Computed values

At the DFT-r2SCAN level, Ni3Al2 (#43) shows a R(450 nm) of 42 %, a R(550 nm) of 51 %, a R(633 nm) of 53 % and a R(650 nm) of 53 %.
At the DFT-r2SCAN level, LiLuCu2As2 (#164) shows a R(450 nm) of 45 %, a R(550 nm) of 44 %, a R(633 nm) of 47 % and a R(650 nm) of 47 %.